Simulation summary

Within PBEsol+D4, CO$_2$ in R-3c (at 1 GPa) is found to have an electron effective mass m* of 0.73 m₀.
Hf2SiGeO8 in Cmmm was studied in DFT (PBEsol), where its electron effective mass m* equals 0.41 m₀.
Within r2SCAN meta-GGA, KTlIn$_2$Cl$_4$ in P2/m (remark: doubtful) is found to have an electron effective mass m* of 0.39 m₀.
Within WC, Zn4STe3 in P3m1 is found to have an electron effective mass m* of 0.11 m₀.
Within DFT (PBEsol), Mg$_2$CdZn$_2$O$_5$ in I-4m2 is found to have an electron effective mass m* of 0.21 m₀.
Sn$_2$SSe$_3$ in P-1 was studied in vdW-DF2 (remark: doubtful), where its electron effective mass m* equals 0.34 m₀.
chalcopyrite CuGaTe$_2$ in I-42d (uniaxial strain ε = +0.5% along [110]) was studied in r2SCAN meta-GGA, where its electron effective mass m* equals 0.07 m₀.
MgMo$_5$Se$_8$ in F-43m was studied in HSE06 hybrid DFT (remark: doubtful), where its electron effective mass m* equals 0.71 m₀.